GaInSeTe (R3m, No. 160)
functional: PBE+D3(BJ)
a: 4.042 Å
lattice constant c: 24.76 Å
density: 5.561 g/cc
mean nearest-neighbour (NN) spacing: 2.635 Å
average interlayer distance d: 8.252 Å

C (carbon) (I41/amd, No. 141), neutral V_C, biaxially strained by -1% in the (001) plane, cell of 32 atoms
functional: DFT (PBEsol)
total spin moment m_s of the cell: 2 μB
largest local spin magnetic moment μ_spin: 0.253 μB

NiCoGeSi (001) surface (P21/m, No. 11), 5.8 Å thick
functional: DFT (PBEsol)
DOS near E_F (about ±0.2 eV): 0.579 states/eV per atom

Au3AsS3 (R3c, No. 161), Zn_As, site fraction 1/4
functional: DFT (PBEsol)
substitutional energy: 0.42 eV

YCl3 (yttrium chloride) (C2/m, No. 12), freestanding sheet, 1-layer
functional: PBE+D3(BJ)
electron effective mass: 1.62 m₀

4Hb-tantalum diselenide (P63/mmc, No. 194), As_Se (site 1 of 2), site fraction 1/24
functional: revTPSS
DOS near E_F (about ±0.4 eV): 0.521 states/eV per atom

NiBaS2 (100) surface (P4/nmm, No. 129), 6.6 Å thick
functional: DFT (PBEsol)
DOS near E_F (about ±0.2 eV): 0.755 states/eV per atom

MgKSb (100) surface (P4/nmm, No. 129), 4.8 Å thick
functional: HSE06@PBE
computed minimum direct band gap: 1.611 eV

AlRu2Ta (P4/mmm, No. 123), Pt_Ru, site fraction 1/16
functional: SCAN
DOS near E_F (about ±0.4 eV): 0.337 states/eV per atom

AlB2N2P (100) surface (Imm2, No. 44), 3.8 Å thick
functional: DFT (PBEsol)
computed energy gap: 0.00 eV

ordered SnS1.5Se0.5 (P21/m, No. 11)
functional: PBE+D3(BJ)
remark: doubtful
static ε_r: 16.9

CdIn2Se4 (cadmium indium selenide) (I-42m, No. 121), (101) surface, 5.3 Å thick
functional: revTPSS
computed minimum direct band gap: 1.528 eV
measured: bulk CdIn2Se4 (α, P-42m): smallest direct gap 1.65 eV (thermoreflectance)